Simulation summary

- Ru(0001)-(2×2) with 0.25 ML of O in hcp sites, surface Ru atom (bonded to O and 9 Ru, and to I of the adsorbate; 1.1 Å below the adsorbate-free surface's top heavy atom; one of 3 alike) beside reacted HI (split into I (on Ru) and H (on Ru)), θ = 0.99 nm⁻²: r2SCAN+rVV10 (remark: other products may be lower) Ru-O bond distance 2.02 angstrom, d_min(Ru–Ru) 2.59 angstrom, upper end of the Ru–Ru bond-length range 2.82 angstrom, r(Ru_surf–I_ads) 2.74 angstrom